[TASK on r²SCAN geometries] heavily O-doped GaN (P6₃mc) at a doping level of 9.2×10²⁰ cm⁻³ (2.08% of N replaced), periodically repeated neutral dopants, lattice constants fixed at the undoped r2SCAN values, no SOC (remark: not checked against measurements): Fermi energy measured from the bottom of the conduction band = 1.125 eV
[r²SCAN] GaN (P63mc) with Sn on 2.78% of the Ga sites (1.2×10²¹ cm⁻³), periodic array of neutral dopants, at the undoped r2SCAN lattice, no spin-orbit coupling (remark: not checked against measurements): Fermi energy measured from the bottom of the conduction band = 1.256 eV
[r²SCAN] β-Ga2O3:F (C2/m) with [F] = 3.2×10²¹ cm⁻³ (5.56% of the O sites), neutral dopant in a periodic supercell, site coordinated by 3 Ga (1 tetrahedral), undoped r2SCAN lattice parameters, Cs site symmetry, without SOC (remark: not checked against measurements; another form is close in energy, and other methods may prefer it): Fermi energy measured from the bottom of the conduction band = 1.842 eV
[TASK on r²SCAN geometries] ZnO:Zr (P63mc, [Zr] = 2.6×10²¹ cm⁻³, 6.25% of Zn sites), periodically repeated neutral dopants, lattice constants fixed at the undoped r2SCAN values, no SOC (remark: not checked against measurements): Fermi level relative to the conduction band minimum of the undoped host at the same electron concentration with a jellium background = 2.439 eV
[r²SCAN] Sb-substituted 4H-SiC (P63mc, 6.25% of Si atoms replaced, dopant density 3.0×10²¹ cm⁻³), periodic supercell, dopant charge state q = 0, k site next to 4 C, undoped r2SCAN cell parameters, site point group 3m, SOC not included (remark: not checked against measurements; another form is close in energy, and other methods may prefer it): Fermi level relative to the conduction band minimum of the undoped host at the same electron concentration with a jellium background = 0.546 eV
[LAK on r²SCAN geometries] F-43m InAs with [Ge_In] = 1.1×10²¹ cm⁻³ (6.25% of In sites), ordered doping with neutral centers, lattice parameters constrained to undoped r2SCAN+rVV10 values, excluding spin-orbit coupling (remark: not checked against measurements): Fermi energy measured from the bottom of the conduction band for rigid filling of the undoped host bands with as many electrons = 1.318 eV, rigid-band DOS at EF of the host at the same n-type carrier concentration = 5.4e+21 per eV per cm³
[HSE06 on r²SCAN geometries] P-substituted 4H-SiC (P63mc, 6.25% of Si atoms replaced, dopant density 3.0×10²¹ cm⁻³), periodic supercell, dopant charge state q = 0, k site next to 4 C, undoped r2SCAN cell parameters, site point group 3m, SOC not included (remark: not checked against measurements; another form is close in energy, and other methods may prefer it): Fermi level relative to the conduction band minimum of the undoped host at the same electron concentration with a jellium background = 0.561 eV
[HSE06 on r²SCAN geometries] ZnO:Lu (P63mc, [Lu] = 2.6×10²¹ cm⁻³, 6.25% of Zn sites), periodically repeated neutral dopants, lattice constants fixed at the undoped r2SCAN values, no SOC (remark: not checked against measurements): Fermi level relative to the conduction band minimum of the undoped host at the same electron concentration with a jellium background = 1.854 eV
[r²SCAN] antimony-doped 3C-SiC (F-43m) with [Sb_C] = 4.5×10²⁰ cm⁻³ (0.926% of that sublattice), periodically repeated neutral dopants, lattice constants fixed at the undoped r2SCAN values, no SOC (remark: not checked against measurements): Fermi energy measured from the bottom of the conduction band for rigid filling of the undoped host bands with as many electrons = 0.305 eV, rigid-band DOS at EF of the host at the same n-type carrier concentration = 2.3e+21 per eV per cm³
[LAK on r²SCAN geometries] ZnO (P63mc) with F on 6.25% of the O sites (2.6×10²¹ cm⁻³), periodic array of neutral dopants, at the undoped r2SCAN lattice, no spin-orbit coupling (remark: not checked against measurements): Fermi energy measured from the bottom of the conduction band = 1.693 eV
[HSE06 on r²SCAN geometries] InGaZnO4 (R3m) containing 3.1×10²¹ cm⁻³ of Ge_In defects (25% of In sites), crystal with separate Ga and Zn layers, neutral dopants in a periodic supercell, undoped r2SCAN lattice parameters, without SOC (remark: not checked against measurements): Fermi energy measured from the bottom of the conduction band = 2.123 eV
[r²SCAN] F-43m SiGe with [P_Ge] = 1.5×10²¹ cm⁻³ (6.25% of Ge sites), ordered alloy supercell, periodic charge-neutral doping, pristine r2SCAN lattice constants, SOC not included (remark: not checked against measurements; the sampled k-points may miss some valleys): Fermi energy measured from the bottom of the conduction band = 0.344 eV
[TASK on r²SCAN geometries] Sb-substituted 4H-SiC (P63mc, 2.78% of Si atoms replaced, dopant density 1.3×10²¹ cm⁻³), periodic supercell, dopant charge state q = 0, k site next to 4 C, undoped r2SCAN cell parameters, site point group 3m, SOC not included (remark: not checked against measurements; another form is close in energy, and other methods may prefer it): Fermi energy measured from the bottom of the conduction band = 0.429 eV
[TASK on r²SCAN geometries] germanium (space group Fd-3m) substitutionally doped with phosphorus to 8.1×10²⁰ atoms/cm³ (1.85 atomic percent), periodic neutral impurities, r2SCAN lattice of the undoped host, spin-orbit coupling neglected, conduction band minimum taken at the L point (remark: not checked against measurements; the band is ill-defined at some k-points; the Fermi level is uncertain; the sampled k-points may miss some valleys): Fermi energy measured from the bottom of the conduction band = 0.464 eV
[TASK on r²SCAN geometries] silicon (space group Fd-3m) substitutionally doped with tellurium to 3.9×10²⁰ atoms/cm³ (0.781 atomic percent), periodically repeated neutral dopants, lattice constants fixed at the undoped r2SCAN values, no SOC (remark: not checked against measurements): Fermi energy measured from the bottom of the conduction band for rigid filling of the undoped host bands with as many electrons = 0.247 eV, rigid-band DOS at EF of the host at the same n-type carrier concentration = 5.8e+21 per eV per cm³
[HSE06 on r²SCAN geometries] Si3Ge in the P-4m2 structure with 3.12% substitution of Ge by As (3.8×10²⁰ cm⁻³), ordered alloy supercell, periodic charge-neutral doping, pristine r2SCAN lattice constants, SOC not included (remark: not checked against measurements): Fermi energy measured from the bottom of the conduction band for rigid filling of the undoped host bands with as many electrons = 0.297 eV, rigid-band DOS at EF of the host at the same n-type carrier concentration = 3e+21 per eV per cm³
[r²SCAN] heavily Ga-doped ZnO (P6₃mc) at a doping level of 8.8×10²⁰ cm⁻³ (2.08% of Zn replaced), periodically repeated neutral dopants, lattice constants fixed at the undoped r2SCAN values, no SOC (remark: not checked against measurements): Fermi energy measured from the bottom of the conduction band for rigid filling of the undoped host bands with as many electrons = 1.060 eV, rigid-band DOS at EF of the host at the same n-type carrier concentration = 1.7e+21 per eV per cm³
[r²SCAN] Cl-doped In2O3 (Ia-3, 9.5×10²⁰ cm⁻³, 2.08% of O sites substituted), periodically repeated neutral dopants, lattice constants fixed at the undoped r2SCAN values, no SOC (remark: not checked against measurements): Fermi energy measured from the bottom of the conduction band for rigid filling of the undoped host bands with as many electrons = 1.207 eV, rigid-band DOS at EF of the host at the same n-type carrier concentration = 1.6e+21 per eV per cm³
[LAK on r²SCAN geometries] ZnO:F (P63mc, [F] = 1.2×10²¹ cm⁻³, 2.78% of O sites), periodically repeated neutral dopants, lattice constants fixed at the undoped r2SCAN values, no SOC (remark: not checked against measurements): Fermi energy measured from the bottom of the conduction band = 1.168 eV
[r²SCAN] InGaZnO4 (R3m) containing 3.1×10²¹ cm⁻³ of Zr_In defects (25% of In sites), crystal with separate Ga and Zn layers, neutral dopants in a periodic supercell, undoped r2SCAN lattice parameters, without SOC (remark: not checked against measurements): Fermi energy measured from the bottom of the conduction band for rigid filling of the undoped host bands with as many electrons = 1.979 eV, rigid-band DOS at EF of the host at the same n-type carrier concentration = 3.4e+21 per eV per cm³
[r²SCAN] 4H-SiC:As (P63mc, 0.781% of Si sites, [As] = 3.8×10²⁰ cm⁻³), periodic supercell, dopant charge state q = 0, k site next to 4 C, undoped r2SCAN cell parameters, site point group 3m, SOC not included (remark: not checked against measurements; another form is close in energy, and other methods may prefer it): Fermi energy measured from the bottom of the conduction band for rigid filling of the undoped host bands with as many electrons = 0.212 eV, rigid-band DOS at EF of the host at the same n-type carrier concentration = 4e+21 per eV per cm³
[r²SCAN] diamond-cubic Si (Fd-3m) with 3.12% of its atoms replaced by Bi (1.5×10²¹ cm⁻³), periodically repeated neutral dopants, lattice constants fixed at the undoped r2SCAN values, no SOC (remark: not checked against measurements): Fermi energy measured from the bottom of the conduction band for rigid filling of the undoped host bands with as many electrons = 0.349 eV, rigid-band DOS at EF of the host at the same n-type carrier concentration = 7.8e+21 per eV per cm³
[r²SCAN] InP (F-43m) with Se on 3.7% of the P sites (7.3×10²⁰ cm⁻³), periodic array of neutral dopants, at the undoped r2SCAN+rVV10 lattice, no spin-orbit coupling (remark: not checked against measurements; the Fermi level is uncertain; the sampled k-points may miss some valleys): Fermi energy measured from the bottom of the conduction band = 0.978 eV
[HSE06 on r²SCAN geometries] ZnO:H (P63mc, [H] = 1.2×10²¹ cm⁻³, 2.78% of O sites), periodic dopant array, charge state q = 0, cell fixed to the undoped r2SCAN lattice, local symmetry 3m, no SOC (remark: not checked against measurements; another form is close in energy, and other methods may prefer it): Fermi level relative to the conduction band minimum of the undoped host at the same electron concentration with a jellium background = 1.214 eV
[LAK on r²SCAN geometries] InGaZnO4 (R3m) containing 3.1×10²¹ cm⁻³ of H_O defects (6.25% of O sites), crystal with Ga and Zn in separate layers, periodic array of neutral dopants, site beside 1 Ga and 3 Zn, at the undoped r2SCAN lattice, no spin-orbit coupling (remark: not checked against measurements): Fermi level relative to the conduction band minimum of the undoped host at the same electron concentration with a jellium background = 1.961 eV
[TASK on r²SCAN geometries] As-substituted 4H-SiC (P63mc, 2.08% of C atoms replaced, dopant density 1.0×10²¹ cm⁻³), neutral dopant in a periodic supercell, hexagonal site with 4 Si neighbors, undoped r2SCAN lattice parameters, 3m site symmetry, without SOC (remark: not checked against measurements; another form is close in energy, and other methods may prefer it; the Fermi level is uncertain): Fermi energy measured from the bottom of the conduction band = 0.353 eV
[r²SCAN] Hf-substituted beta-Ga2O3 (C2/m, Ga-site fraction 2.5%, dopant concentration 9.5×10²⁰ cm⁻³), r2SCAN cell dimensions of the dopant-free crystal, periodic neutral dopants on 6-coordinate sites with O ligands, spin-orbit effects excluded (remark: not checked against measurements): Fermi energy measured from the bottom of the conduction band = 1.021 eV
[r²SCAN] P42/mnm phase of SnO2 containing 1.1×10²¹ bromine atoms per cm³ in place of 2.08% of its oxygen atoms, periodic array of neutral dopants, at the undoped r2SCAN lattice, site symmetry m, no spin-orbit coupling (remark: not checked against measurements; another form is close in energy, and other methods may prefer it): Fermi level relative to the conduction band minimum of the undoped host at the same electron concentration with a jellium background = 1.297 eV
[TASK on r²SCAN geometries] heavily phosphorus-doped 3C-SiC (F-43m, doping concentration 1.5×10²¹ cm⁻³, 3.12% Si-site substitution), periodically repeated neutral dopants, lattice constants fixed at the undoped r2SCAN values, no SOC (remark: not checked against measurements): Fermi energy measured from the bottom of the conduction band = 0.672 eV
[TASK on r²SCAN geometries] InGaZnO4 (R3m) containing 3.1×10²¹ cm⁻³ of Si_Ga defects (25% of Ga sites), crystal with separate Ga and Zn layers, neutral dopants in a periodic supercell, undoped r2SCAN lattice parameters, without SOC (remark: not checked against measurements): Fermi energy measured from the bottom of the conduction band for rigid filling of the undoped host bands with as many electrons = 1.899 eV, rigid-band DOS at EF of the host at the same n-type carrier concentration = 3.3e+21 per eV per cm³
[HSE06 on r²SCAN geometries] 4H-SiC (P63mc) with Sb on 1.56% of the C sites (7.6×10²⁰ cm⁻³), periodic array of neutral dopants, site beside 4 Si (hexagonal), at the undoped r2SCAN lattice, site symmetry 3m, no spin-orbit coupling (remark: not checked against measurements; another form is close in energy, and other methods may prefer it; the Fermi level is uncertain): Fermi energy measured from the bottom of the conduction band = 0.304 eV
[LAK on r²SCAN geometries] GaAs (F-43m) with Ge on 6.25% of the Ga sites (1.4×10²¹ cm⁻³), periodic array of neutral dopants, at the undoped r2SCAN lattice, no spin-orbit coupling (remark: not checked against measurements; the sampled k-points may miss some valleys): Fermi level relative to the conduction band minimum of the undoped host at the same electron concentration with a jellium background = 0.697 eV